Relaxed structures from a DFT study of the reaction Zr-O + H2 → Zr-H + H-O of one molecule with one Zr-O bond in amorphous Zr2Al2O7

They can include metastable forms, forms that only their symmetry keeps from distorting, and reference structures, such as a clean host or a free molecule. Many lattices were held, and may come from another functional. Learned potentials proposed many of the starting structures, and made any amorphous part.

A cell of the film after the reaction (20 Al, 2 H, 70 O and 20 Zr atoms), relaxed in r2SCAN+rVV10:
112
Lattice="10.6867 0.0143 -0.0203 0.0135 10.9245 -0.0034 -0.0197 -0.003 10.4677" pbc="T T T"
O 8.644 0.378 0.109
O 5.77 2.51 0.144
Al 4.035 2.898 0.242
Zr 2.855 7.666 0.315
O 5.862 10.45 0.276
O 7.663 4.34 0.412
O 0.439 0.917 0.663
O 1.806 5.611 0.781
O 9.545 6.221 0.771
Al 9.411 4.403 1.113
O 4.829 4.41 1.41
O 2.734 2.975 1.488
Zr 5.423 6.359 1.635
O 2.003 10.026 1.612
O 7.671 9.646 1.742
O 4.439 8.166 1.834
Zr 6.805 3.037 1.903
Zr 8.769 7.866 1.887
O 10.12 9.489 1.912
O 8.942 2.789 2.035
Zr 9.15 0.447 2.099
Al 6.165 10.563 2.061
Zr 2.001 1.189 2.203
O 2.008 7.536 2.226
O 7.112 1.091 2.303
O 7.25 6.434 2.336
O 10.514 4.594 2.548
Al 1.046 5.948 2.496
Al 0.916 8.876 2.597
O 3.878 0.322 2.858
Zr 3.651 4.019 3.143
O 0.142 1.436 3.197
O 5.276 2.601 3.249
O 10.5 7.307 3.238
O 4.588 5.918 3.448
Zr 3.701 9.242 3.415
Al 10.19 3.134 3.564
O 5.836 9.794 3.61
O 7.165 4.303 3.672
O 2.073 5.222 3.828
O 2.611 2.335 3.916
O 8.041 7.931 3.965
Al 7.404 6.067 4.147
O 1.621 9.407 4.104
O 8.713 10.614 4.111
Zr 4.207 1.376 4.742
Al 7.31 9.515 4.705
O 9.017 2.461 4.853
Al 6.35 3.243 4.875
Al 4.488 6.497 5.118
O 4.121 8.188 5.074
Al 9.529 0.786 5.241
O 4.629 3.7 5.217
O 0.267 3.902 5.166
Zr 9.796 7.649 5.215
O 3.435 10.55 5.43
O 6.182 1.522 5.462
O 8.719 5.874 5.492
O 6.213 6.333 5.484
Al 1.629 5.105 5.613
O 0.612 0.609 5.756
Al 1.624 9.969 5.782
O 0.686 6.558 6.066
O 6.143 9.811 6.143
O 3.358 5.681 6.184
O 8.295 8.757 6.214
O 7.192 3.903 6.301
O 0.077 9.14 6.327
Zr 9.274 3.916 6.367
O 3.281 1.991 6.567
O 8.643 0.366 6.692
Al 4.276 9.401 6.657
Al 7.022 5.637 6.955
Zr 1.37 1.917 7.105
O 2.483 8.998 7.091
Zr 3.951 3.833 7.221
O 1.833 4.051 7.213
Zr 6.618 0.794 7.345
Al 6.817 8.608 7.376
Al 9.342 9.795 7.51
O 10.155 2.629 7.595
O 5.069 8.07 7.63
Zr 1.104 7.648 7.842
O 5.482 2.521 7.918
O 5.499 5.215 7.986
O 7.376 7.054 7.97
O 4.89 10.771 8.006
H 2.125 0.311 8.1
O 8.323 4.843 8.178
O 9.804 8.159 8.255
Al 4.529 6.666 8.515
O 7.546 9.887 8.479
O 10.5 10.832 8.634
O 7.873 1.998 8.711
O 0.191 5.873 8.677
O 2.738 6.627 8.789
Zr 6.769 3.572 9.077
O 1.392 2.285 9.178
Zr 8.984 6.616 9.239
O 3.462 3.88 9.342
Zr 9.84 1.723 9.522
H 2.198 1.862 9.613
Zr 1.433 4.55 9.555
Al 4.458 10.77 9.707
O 1.086 8.439 9.91
O 3.36 9.427 9.861
Zr 1.472 10.418 9.926
O 4.765 6.77 10.242
O 10.329 3.676 10.259
Al 7.546 9.861 10.308
O 3.347 1.117 10.361
O 8.058 8.117 10.393

A cell of the film after the reaction (20 Al, 2 H, 70 O and 20 Zr atoms), relaxed in r2SCAN+rVV10:
112
Lattice="10.7148 -0.112 -0.1172 -0.1106 10.9551 0.1812 -0.1167 0.1838 10.5795" pbc="T T T"
O 9.483 2.421 0.121
O 4.977 0.814 0.163
O 8.882 7.312 0.235
O 7.868 10.637 0.251
Zr 9.946 0.279 0.467
O 1.396 7.564 0.526
O 6.971 5.398 0.604
Zr 3.091 0.297 0.987
O 9.63 5.121 0.988
O 3.625 9.021 0.97
O 2.84 5.252 1.192
O 0.899 3.313 1.308
Al 5.343 5.122 1.294
O 7.599 3.019 1.645
Al 8.251 6.228 1.564
O 4.8 6.731 1.605
O 0.995 10.954 1.726
Zr 5.542 8.586 1.875
O 9.603 9.398 2.018
Zr 2.792 7.162 2.118
O 3.222 2.192 2.183
Zr 9.684 3.345 2.165
O 9.821 1.215 2.337
O 7.426 7.57 2.529
Zr 2.345 3.948 2.653
O 5.226 4.275 2.804
Al 0.477 9.735 2.881
O 6.48 9.94 3.005
O 8.275 5.099 3.096
O 3.492 10.793 3.103
H 1.314 1.133 3.348
O 1.791 8.681 3.302
Zr 6.717 3.23 3.489
O 5.571 1.571 3.635
O 4.292 8.088 3.619
Zr 8.373 9.079 3.63
O 0.467 3.926 3.667
O 2.428 5.892 3.707
Al 3.672 1.497 3.803
Al 9.5 0.973 4.056
O 8.882 2.716 4.085
O 1.801 1.135 4.194
Al 3.2 9.445 4.229
Al 6.261 0.051 4.26
O 10.47 10.233 4.309
O 8.106 0.023 4.378
H 3.114 3.258 4.38
Al 8.216 6.017 4.562
O 9.276 7.435 4.65
O 6.541 6.108 5.127
O 4.727 10.008 5.106
Zr 10.452 3.548 5.396
O 7.213 8.739 5.374
Al 2.389 6.044 5.508
Zr 5.386 7.842 5.499
O 10.477 1.389 5.55
O 3.742 1.462 5.637
O 6.824 3.399 5.615
Al 0.899 11.034 5.681
O 9.201 5.167 5.816
O 2.253 9.841 5.851
O 6.405 0.621 6.039
O 1.44 4.566 6.046
O 3.895 4.927 5.983
O 3.447 7.475 6.087
O 1.076 7.242 6.158
Al 10.073 7.397 6.295
Zr 2.975 3.171 6.685
Zr 5.77 4.87 6.676
O 9.629 9.063 6.861
Al 2.24 8.398 7.032
Zr 7.592 9.877 7.049
O 5.573 9.148 7.127
Zr 4.39 10.923 7.063
O 9.247 3.037 7.209
Zr 7.149 2.141 7.281
Al 10.246 1.461 7.441
O 8.652 0.637 7.524
O 5.166 2.998 7.518
O 5.624 6.687 7.515
Al 8.98 4.911 7.615
O 0.685 11.028 7.587
O 1.121 2.579 7.673
O 9.656 6.591 7.868
O 3.382 1.318 8.059
O 7.305 4.52 8.129
O 3.48 9.237 8.289
O 6.052 0.274 8.365
Al -0.117 9.636 8.397
O 3.158 4.149 8.538
O 1.129 8.38 8.556
O 7.483 8.659 8.587
Al 1.789 0.997 8.802
Zr 5.27 8.112 8.848
O 9.586 4.596 9.254
O 0.027 1.348 9.402
O 6.75 2.383 9.525
Zr 4.378 2.686 9.461
O 3.538 7.115 9.593
O 1.237 5.343 9.698
O 9.75 9.687 9.775
Zr 0.514 3.411 9.938
Al 3.042 5.416 9.895
Zr 10.453 6.618 9.896
Al 2.426 8.749 9.935
Al 6.442 0.667 10.034
O 2 10.527 10.006
O 2.389 2.149 10.181
Al 8.075 9.036 10.22
Zr 7.821 3.995 10.263
O 4.621 4.444 10.457
O 6.196 8.788 10.607

A cell of the film after the reaction (20 Al, 2 H, 70 O and 20 Zr atoms), relaxed in r2SCAN+rVV10:
112
Lattice="10.6867 0.0143 -0.0203 0.0135 10.9245 -0.0034 -0.0197 -0.003 10.4677" pbc="T T T"
O 8.626 0.47 0.133
Al 3.966 2.661 0.073
O 5.737 2.561 0.165
O 8.011 3.925 0.341
Zr 2.827 7.729 0.336
O 5.897 10.423 0.277
O 0.436 0.939 0.651
O 9.578 6.093 0.833
O 1.883 5.685 0.89
Al 9.648 4.236 1.154
Zr 5.531 6.457 1.401
O 2.895 3.011 1.45
O 5.092 4.535 1.467
O 2.004 10.039 1.589
O 4.469 8.243 1.739
O 7.705 9.656 1.749
Zr 6.879 3.071 1.915
Zr 8.827 7.857 1.91
O 10.123 9.518 1.985
Zr 9.181 0.486 2.11
Zr 2.055 1.241 2.149
Al 6.201 10.556 2.058
O 9.051 2.775 2.22
O 7.104 1.12 2.303
O 7.303 6.454 2.311
O 2.082 7.609 2.331
O 0.046 4.51 2.623
Al 1.138 5.993 2.624
Al 0.936 8.929 2.613
O 3.848 0.334 2.874
Zr 3.777 4.125 3.079
O 0.242 1.402 3.198
O 5.292 2.658 3.28
O 10.52 7.279 3.263
O 4.673 6.046 3.393
Zr 3.684 9.222 3.383
Al 10.317 3.085 3.633
O 5.818 9.78 3.588
O 7.19 4.324 3.688
O 2.63 2.43 3.865
O 2.209 5.337 3.974
O 8.052 7.966 3.958
Al 7.357 6.107 4.109
O 1.587 9.441 4.129
O 8.66 10.646 4.139
Zr 4.149 1.406 4.713
Al 7.266 9.527 4.702
Al 6.288 3.291 4.849
O 9.092 2.46 4.923
Al 4.479 6.546 5.086
O 4.036 8.231 5.088
O 4.59 3.86 5.205
Zr 9.764 7.669 5.243
Al 9.472 0.761 5.301
O 0.372 3.868 5.269
O 3.373 10.603 5.426
O 6.111 1.593 5.488
O 8.695 5.9 5.485
O 6.213 6.416 5.497
Al 1.684 5.216 5.705
O 0.553 0.659 5.77
Al 1.542 10.035 5.778
O 0.684 6.617 6.105
O 6.071 9.894 6.124
O 8.161 8.716 6.238
O 7.138 3.927 6.277
Zr 9.213 3.984 6.342
O 10.659 9.203 6.305
O 3.491 5.881 6.42
O 3.251 2.029 6.542
Al 4.171 9.488 6.665
O 8.61 0.35 6.753
Zr 1.278 2.2 6.878
Al 6.94 5.629 6.941
Zr 4.006 3.813 7.227
O 2.35 9.214 7.198
O 1.903 4.192 7.25
Zr 6.575 0.849 7.358
Al 6.673 8.697 7.354
O 4.954 8.122 7.598
Al 9.224 9.728 7.555
O 10.139 2.842 7.659
Zr 0.97 7.748 7.928
O 5.46 2.544 7.987
O 5.471 5.227 8
O 4.84 10.807 8.02
O 8.257 4.935 8.119
O 7.177 7.12 8.085
O 9.648 8.006 8.145
Al 4.264 6.644 8.283
O 7.463 9.881 8.499
O 7.867 2.031 8.634
O 1.318 1.395 8.67
O 0.126 5.874 8.745
O 2.546 6.621 8.809
O 10.322 10.563 8.769
H 6.671 6.864 8.912
Zr 6.793 3.615 9.152
O 3.369 3.783 9.312
Zr 9.901 1.634 9.39
Zr 8.961 6.518 9.375
Zr 1.516 4.714 9.63
Al 4.478 10.681 9.732
O 3.309 9.412 9.786
O 1.021 8.462 9.936
Zr 1.47 10.511 9.913
O 4.587 6.813 10.077
H 6.907 5.988 10.187
O -0.013 3.529 10.331
Al 7.614 9.902 10.325
O 3.354 0.972 10.419
O 8.261 8.2 10.402

A cell of the film after the reaction (20 Al, 2 H, 70 O and 20 Zr atoms), relaxed in r2SCAN+rVV10:
112
Lattice="10.6867 0.0143 -0.0203 0.0135 10.9245 -0.0034 -0.0197 -0.003 10.4677" pbc="T T T"
O 8.649 0.374 0.1
O 5.663 2.55 0.126
Al 3.883 2.652 0.07
O 5.877 10.418 0.242
Zr 2.797 7.674 0.286
O 7.605 4.37 0.408
O 0.394 0.926 0.733
O 1.776 5.537 0.781
O 9.521 6.24 0.767
Al 9.336 4.433 1.12
O 2.778 2.905 1.467
O 4.895 4.488 1.499
O 2.002 10.046 1.636
Zr 5.401 6.412 1.656
O 7.656 9.657 1.745
O 4.372 8.208 1.837
Zr 6.725 3.077 1.882
Zr 8.755 7.882 1.898
O 10.09 9.51 1.948
O 8.873 2.822 2.043
Al 6.15 10.57 2.033
Zr 9.114 0.471 2.097
O 7.059 1.117 2.244
Zr 1.931 1.195 2.244
O 1.913 7.522 2.163
O 7.236 6.459 2.347
O 10.458 4.609 2.525
Al 0.995 5.938 2.472
Al 0.894 8.892 2.588
O 3.863 0.364 2.833
Zr 3.641 4.045 3.106
O 0.07 1.467 3.254
O 5.258 2.62 3.262
O 10.457 7.304 3.258
Zr 3.675 9.292 3.394
O 4.526 5.96 3.465
Al 10.093 3.176 3.557
O 5.811 9.845 3.603
O 7.125 4.336 3.69
O 2.038 5.21 3.79
O 2.589 2.344 3.955
O 8.009 7.96 3.977
O 1.607 9.415 4.097
O 8.677 10.657 4.108
Al 7.36 6.102 4.161
Zr 4.213 1.38 4.674
Al 7.296 9.549 4.697
O 8.942 2.486 4.856
Al 6.322 3.264 4.884
O 0.144 4.006 5.106
Al 4.443 6.536 5.12
O 4.115 8.228 5.06
Al 9.539 0.828 5.215
O 4.562 3.65 5.236
Zr 9.777 7.655 5.229
O 3.422 10.581 5.405
O 6.17 1.538 5.464
O 8.641 5.923 5.546
O 6.161 6.363 5.497
Al 1.582 5.098 5.565
O 0.605 0.632 5.777
Al 1.602 9.993 5.771
O 0.668 6.563 6.067
O 6.129 9.84 6.139
O 3.318 5.698 6.165
O 8.285 8.792 6.216
O 7.133 3.936 6.315
O 0.066 9.157 6.317
Zr 9.224 3.944 6.35
Al 4.261 9.391 6.593
O 8.64 0.39 6.675
O 3.371 1.839 6.75
Al 7.009 5.678 6.951
O 2.479 8.997 7.042
O 1.847 3.934 7.056
Zr 3.948 3.898 7.222
Zr 6.662 0.831 7.328
H 3.849 1.148 7.316
Zr 1.289 1.885 7.261
Al 6.817 8.637 7.366
O 10.065 2.627 7.548
Al 9.359 9.82 7.492
O 5.061 8.13 7.641
Zr 1.11 7.669 7.848
O 5.468 2.558 7.9
O 4.806 10.871 7.947
O 5.455 5.257 7.994
O 7.348 7.085 7.985
H 2.137 0.252 8.066
O 8.286 4.869 8.187
O 9.793 8.166 8.235
Al 4.528 6.729 8.536
O 7.519 9.924 8.469
O 10.518 10.888 8.595
O 7.832 2.022 8.726
O 0.198 5.856 8.677
O 2.74 6.644 8.774
Zr 6.728 3.608 9.082
O 1.248 2.234 9.208
Zr 8.982 6.631 9.232
O 3.384 3.815 9.295
Zr 9.818 1.762 9.533
Zr 1.367 4.47 9.587
Al 4.482 10.668 9.674
O 3.366 9.368 9.813
O 1.088 8.524 9.863
Zr 1.528 10.562 9.903
O 3.342 0.945 10.332
O 10.237 3.699 10.268
O 4.749 6.8 10.258
Al 7.564 9.867 10.298
O 8.073 8.139 10.388

A cell of the film with the gas or its products, at a minimum along the reaction's path (20 Al, 2 H, 70 O and 20 Zr atoms), relaxed in r2SCAN+rVV10:
112
Lattice="10.6867 0.0143 -0.0203 0.0135 10.9245 -0.0034 -0.0197 -0.003 10.4677" pbc="T T T"
O 8.633 0.393 0.104
Al 3.916 2.625 0.051
O 5.684 2.558 0.135
O 7.78 4.206 0.344
Zr 2.809 7.706 0.325
O 5.885 10.404 0.265
O 0.43 0.932 0.616
O 1.904 5.658 0.795
O 9.563 6.117 0.781
Al 9.555 4.266 1.044
O 2.851 2.956 1.438
O 5.002 4.52 1.527
O 1.964 10.021 1.565
Zr 5.38 6.473 1.656
O 7.676 9.622 1.737
O 4.389 8.293 1.799
Zr 6.773 3.087 1.886
Zr 8.796 7.826 1.887
O 10.087 9.479 1.973
Al 6.183 10.541 2.049
Zr 9.13 0.461 2.079
Zr 2.003 1.211 2.147
O 8.948 2.838 2.112
O 7.083 1.113 2.245
O 7.204 6.49 2.311
O 1.997 7.557 2.258
O 0.118 4.395 2.424
Al 1.107 5.933 2.509
Al 0.91 8.9 2.59
O 3.808 0.331 2.873
Zr 3.7 4.059 3.1
O 0.149 1.389 3.152
O 5.251 2.588 3.25
O 10.486 7.223 3.255
H 8.78 5.052 3.365
H 9.296 5.595 3.423
Zr 3.661 9.265 3.431
Al 10.276 3.089 3.538
O 4.526 6.043 3.463
O 5.81 9.791 3.599
O 7.043 4.345 3.698
O 2.561 2.383 3.871
O 2.113 5.257 3.863
O 8.037 7.924 3.971
O 1.584 9.431 4.099
O 8.634 10.637 4.109
Al 7.345 6.118 4.153
Zr 4.139 1.41 4.723
Al 7.263 9.517 4.706
O 9.033 2.472 4.838
Al 6.281 3.245 4.872
Al 4.443 6.564 5.142
O 4.024 8.244 5.135
Al 9.455 0.778 5.246
O 4.566 3.721 5.192
O 0.293 3.896 5.183
Zr 9.76 7.657 5.264
O 3.379 10.592 5.423
O 6.129 1.531 5.464
O 6.165 6.393 5.505
Al 1.647 5.181 5.62
O 0.544 0.649 5.712
O 8.615 5.935 5.655
Al 1.552 10.032 5.757
O 0.687 6.604 6.069
O 6.086 9.826 6.145
O 3.365 5.719 6.222
O 8.211 8.755 6.212
O 7.121 3.907 6.3
Zr 9.192 3.958 6.323
O 0.009 9.18 6.284
O 3.227 2.014 6.551
O 8.622 0.362 6.723
Al 4.202 9.463 6.68
Zr 1.261 2.161 6.86
Al 6.992 5.666 6.963
Zr 3.943 3.838 7.21
O 1.811 4.157 7.232
O 2.37 9.229 7.197
Zr 6.569 0.789 7.337
Al 6.736 8.597 7.379
Al 9.254 9.736 7.51
O 10.078 2.733 7.576
O 4.981 8.094 7.627
O 5.436 2.511 7.922
Zr 1.063 7.715 7.88
O 5.454 5.204 8.011
O 7.275 7.058 8.041
O 4.83 10.783 8.008
O 9.727 8.036 8.109
O 8.279 4.84 8.172
Al 4.493 6.675 8.518
O 7.486 9.86 8.479
O 1.317 1.399 8.662
O 7.84 1.952 8.677
O 0.169 5.9 8.699
O 10.353 10.545 8.732
O 2.696 6.608 8.781
Zr 6.769 3.541 9.069
Zr 8.953 6.571 9.241
O 3.327 3.736 9.284
Zr 9.89 1.576 9.353
Zr 1.474 4.667 9.57
Al 4.477 10.657 9.716
O 3.328 9.375 9.785
O 1.05 8.433 9.889
Zr 1.487 10.495 9.891
O 10.539 3.543 10.185
O 4.716 6.803 10.244
Al 7.582 9.85 10.303
O 3.331 0.931 10.389
O 8.169 8.127 10.386

A cell of the film with the gas or its products, at a minimum along the reaction's path (20 Al, 2 H, 70 O and 20 Zr atoms), relaxed in r2SCAN+rVV10:
112
Lattice="10.6867 0.0143 -0.0203 0.0135 10.9245 -0.0034 -0.0197 -0.003 10.4677" pbc="T T T"
O 3.354 1.015 0.011
O 8.596 0.485 0.143
Al 3.89 2.798 0.156
O 7.843 4.007 0.159
O 5.901 10.402 0.314
Zr 2.905 7.723 0.375
O 0.436 0.896 0.675
O 1.797 5.71 0.816
O 9.431 6.092 0.766
Al 9.495 4.258 1.053
O 4.607 4.387 1.26
O 2.639 2.955 1.459
Zr 6.762 2.804 1.573
Zr 5.458 6.235 1.633
O 2.046 10.005 1.617
O 7.722 9.627 1.753
Zr 8.822 7.855 1.891
O 4.487 8.121 1.886
H 6.771 4.65 1.992
O 10.15 9.498 1.966
Zr 9.172 0.446 2.117
O 8.919 2.782 2.081
Al 6.175 10.462 2.106
Zr 2.03 1.163 2.186
O 2.076 7.565 2.314
O 7.095 1.006 2.366
O 10.581 4.55 2.514
Al 1.069 5.961 2.541
O 7.206 6.675 2.473
Al 0.948 8.884 2.626
O 4.008 0.319 2.849
H 7.17 4.555 3.011
Zr 3.655 3.999 3.085
O 0.172 1.451 3.187
O 5.477 2.807 3.229
O 10.533 7.272 3.25
Zr 3.72 9.23 3.429
Al 10.2 3.126 3.548
O 4.67 5.843 3.468
O 5.877 9.687 3.656
O 2.12 5.23 3.833
O 2.689 2.311 3.873
O 7.426 4.55 4.025
O 8.19 8.045 4.03
O 1.62 9.473 4.121
O 8.717 10.66 4.139
Al 7.457 6.363 4.285
Zr 4.276 1.39 4.739
Al 7.343 9.563 4.757
O 9.034 2.494 4.876
Al 6.394 3.28 4.879
Al 4.496 6.525 5.104
O 4.021 8.189 5.113
O 4.646 3.651 5.22
O 0.318 3.914 5.186
Al 9.518 0.813 5.271
Zr 9.876 7.736 5.301
O 6.252 1.531 5.417
O 3.466 10.59 5.419
Al 1.679 5.187 5.616
O 6.211 6.505 5.56
O 0.606 0.689 5.731
O 8.713 6.043 5.697
Al 1.621 10.078 5.777
O 0.789 6.653 6.076
O 3.413 5.673 6.166
O 6.122 9.85 6.175
Zr 9.25 4.02 6.321
O 8.262 8.785 6.268
O 0.083 9.243 6.333
O 7.152 3.938 6.388
O 3.234 2.001 6.532
O 8.679 0.367 6.729
Al 4.245 9.487 6.723
Zr 1.288 2.183 6.914
Al 7.033 5.727 6.989
Zr 3.959 3.833 7.197
O 1.828 4.176 7.219
O 2.432 9.275 7.226
Zr 6.609 0.779 7.332
Al 6.774 8.629 7.415
Al 9.301 9.77 7.549
O 10.096 2.787 7.604
O 5.017 8.12 7.65
O 5.465 2.503 7.811
Zr 1.139 7.743 7.923
O 5.479 5.226 7.998
O 7.296 7.096 8.094
O 9.801 8.072 8.118
O 4.858 10.81 8.052
O 8.346 4.91 8.15
Al 4.557 6.696 8.547
O 7.513 9.901 8.506
O 7.874 1.923 8.61
O 1.323 1.422 8.717
O 0.214 5.925 8.706
O 2.767 6.64 8.814
O 10.361 10.575 8.798
Zr 6.831 3.548 8.881
Zr 8.999 6.622 9.243
O 3.305 3.75 9.263
Zr 9.904 1.613 9.395
Zr 1.473 4.677 9.607
Al 4.499 10.76 9.776
O 1.118 8.452 9.921
O 3.387 9.425 9.867
Zr 1.516 10.517 9.935
O 10.572 3.549 10.251
O 4.813 6.806 10.269
Al 7.602 9.895 10.329
O 5.632 2.45 10.408
O 8.255 8.197 10.381

A cell of the film after the reaction (20 Al, 2 H, 70 O and 20 Zr atoms), relaxed in r2SCAN+rVV10:
112
Lattice="10.6867 0.0143 -0.0203 0.0135 10.9245 -0.0034 -0.0197 -0.003 10.4677" pbc="T T T"
O 8.677 0.408 0.127
O 5.658 2.705 0.182
O 7.854 4.116 0.332
O 5.949 10.407 0.253
Zr 2.916 7.468 0.401
O 0.483 0.921 0.646
O 1.408 5.791 0.703
O 9.486 6.101 0.745
Al 9.581 4.283 1.088
O 2.977 2.974 1.38
O 3.701 5.628 1.423
Zr 5.496 6.506 1.602
O 2.029 10.083 1.646
O 7.726 9.597 1.735
Zr 6.886 2.989 1.845
H 5.631 4.503 1.785
Zr 8.84 7.811 1.874
O 4.533 8.289 1.883
O 10.153 9.503 1.952
Al 6.228 10.484 2.042
Zr 9.213 0.451 2.092
Zr 2.083 1.258 2.142
O 9.018 2.79 2.143
O 7.114 1.058 2.26
O 2.076 7.595 2.297
O 7.38 6.386 2.368
Al 1.098 5.998 2.532
O 10.667 4.542 2.564
Al 0.965 8.924 2.598
O 3.88 0.398 2.877
Zr 3.786 4.222 2.971
O 0.253 1.421 3.177
O 10.528 7.28 3.215
O 5.358 2.74 3.272
Zr 3.7 9.306 3.429
Al 10.429 3.105 3.611
O 5.004 5.903 3.6
O 5.861 9.829 3.623
O 2.649 2.496 3.817
O 7.339 4.267 3.759
O 2.212 5.319 3.835
H 8.227 3.892 3.92
O 8.073 8.004 3.96
O 1.613 9.415 4.136
O 8.71 10.693 4.123
Al 7.381 6.236 4.175
Zr 4.167 1.488 4.704
Al 7.33 9.563 4.702
O 9.125 2.549 4.869
Al 6.314 3.239 4.935
O 4.103 8.23 5.085
O 0.441 3.869 5.226
Al 4.592 6.571 5.178
Zr 9.864 7.696 5.21
Al 9.521 0.823 5.278
O 4.649 3.722 5.28
O 8.815 5.893 5.384
O 3.449 10.612 5.402
O 6.183 1.529 5.474
Al 1.754 5.203 5.61
O 6.319 6.458 5.623
O 0.61 0.677 5.734
Al 1.618 10.045 5.778
O 0.778 6.631 6.033
O 6.166 9.836 6.143
O 3.457 5.745 6.222
O 8.303 8.755 6.211
O 7.231 3.938 6.304
O 0.087 9.2 6.317
Zr 9.334 4.05 6.385
O 3.278 2.009 6.56
Al 4.273 9.46 6.644
O 8.692 0.376 6.744
Zr 1.331 2.165 6.913
Al 7.001 5.641 7.056
Zr 3.979 3.854 7.235
O 1.884 4.175 7.222
O 2.458 9.208 7.192
Zr 6.609 0.764 7.352
Al 6.816 8.585 7.351
Al 9.336 9.735 7.515
O 10.142 2.758 7.622
O 5.053 8.073 7.554
Zr 1.144 7.704 7.901
O 5.479 2.487 7.964
O 5.505 5.186 8.05
O 4.87 10.729 8.017
O 7.355 7.063 8.055
O 9.823 8.044 8.119
O 8.335 4.857 8.173
Al 4.597 6.707 8.529
O 7.541 9.859 8.47
O 0.193 5.839 8.574
O 1.363 1.36 8.697
O 7.885 1.924 8.695
O 10.409 10.509 8.785
O 2.816 6.526 8.855
Zr 6.839 3.517 9.07
Zr 9.026 6.596 9.241
O 3.308 3.686 9.263
Zr 9.965 1.549 9.382
Zr 1.457 4.657 9.576
Al 4.516 10.525 9.718
O 1.127 8.359 9.914
O 3.381 9.246 9.894
Zr 1.544 10.404 9.968
O 5.064 6.968 10.172
O 10.575 3.518 10.256
Al 7.647 9.858 10.295
O 3.388 0.844 10.362
Al 3.898 2.532 10.417
O 8.269 8.165 10.369

A cell of the film with the gas or its products, at a minimum along the reaction's path (20 Al, 2 H, 70 O and 20 Zr atoms), relaxed in r2SCAN+rVV10:
112
Lattice="10.9056 -0.0565 -0.1702 -0.058 10.5838 0.0321 -0.1712 0.032 10.5591" pbc="T T T"
O 9.177 2.998 -0.131
O 3.362 4.989 0.059
Zr 4.07 6.975 0.137
Al 2.311 9.426 0.129
O 6.028 6.272 0.211
O 6.144 3.684 0.443
Zr 9.883 5.33 0.4
O 0.63 3.969 0.69
O 4.095 9.025 0.666
O 9.243 0.043 1.034
O 8.799 7.027 0.992
Zr 6.994 10.147 1.176
O 2.343 6.912 1.298
Zr 4.932 2.108 1.427
Zr 10.431 2.372 1.48
O 7.459 1.81 1.636
Al 6.084 5.059 1.615
O 3.273 0.952 1.797
Zr 2.157 4.917 1.78
O 6.543 8.29 1.912
O 2.079 9.407 1.972
O 9.242 3.933 2.227
O 5.504 0.218 2.257
O 3.409 3.369 2.33
O 4.653 5.917 2.256
O 0.203 5.936 2.395
Al 3.865 9.819 2.404
O 0.431 0.767 2.496
Zr 1.196 7.846 2.733
Zr 8.415 7.755 2.823
O 10.306 8.723 2.81
Al 9.764 10.439 2.829
O 5.832 3.516 2.939
O 7.11 5.929 2.889
O 0.839 3.306 3.076
O 8.058 9.87 3.141
Al 5.545 7.19 3.269
Zr 2.128 1.514 3.383
Zr 7.616 2.58 3.526
O 4.214 8.372 3.531
O 9.473 1.51 3.726
O 2.608 5.565 3.755
Zr 10.384 4.614 3.88
O 3.349 0.014 4.205
Zr 4.211 4.252 4.181
O 9.331 6.565 4.221
O 6.934 7.86 4.45
O 6.721 1.181 4.662
O 3.274 2.543 4.741
O 8.451 4.084 4.673
O 1.665 8.026 4.69
O 5.39 5.888 4.889
Zr 7.511 5.873 5.149
Zr 7.14 9.801 5.145
O 0.98 0.831 5.224
Al 3.506 9.012 5.157
Al 10.407 1.693 5.283
Al 2.348 6.423 5.302
O 0.594 5.847 5.388
O 9.312 9.298 5.507
Zr 4.703 1.305 5.618
O 0.112 3.406 5.638
O 5.466 3.292 5.686
O 5.162 9.799 5.673
Zr 10.479 7.6 5.941
O 3.634 7.449 6.186
O 2.967 5.006 6.261
O 9.301 1.213 6.559
O 8.913 6.526 6.659
Al 1.763 0.48 6.782
O 2.386 9.438 6.762
O 7.038 4.787 6.929
Zr 0.968 4.615 7.14
Zr 4.934 5.83 7.059
O 3.309 1.256 7.171
O 7.461 9.719 7.173
O 6.326 7.221 7.349
Al 9.217 10.046 7.27
O 5.723 1.444 7.448
Al 6.241 3.176 7.38
O 0.889 6.698 7.586
O 9.863 4.205 7.666
O 10.425 8.735 7.709
Al 8.486 5.285 7.846
Al 3.253 8.25 7.85
O 0.696 1.398 7.888
Al 6.377 8.764 8.144
O 4.953 4.111 8.256
O 4.689 9.312 8.37
Zr 9.604 2.209 8.463
O 2.099 3.545 8.524
O 7.543 2.804 8.576
O 4.001 6.702 8.62
Zr 4.476 0.673 8.849
O 9.234 0.204 8.898
Al 0.502 7.809 9.092
H 0.172 3.36 9.211
Al 1.702 1.824 9.333
Al 3.619 3.934 9.344
O 2.267 8.179 9.37
O 2.506 0.227 9.527
O 8.186 5.776 9.477
O 7.029 8.745 9.811
H 0.286 3.627 10.001
O -0.05 6.415 10.016
O 3.658 2.326 10.088
O 6.017 1.054 10.273
Al 7.329 7.096 10.334
Al 10.172 10.425 10.313
O 0.243 1.469 10.446
Al 7.219 2.602 10.389
O 0.313 9.119 10.46
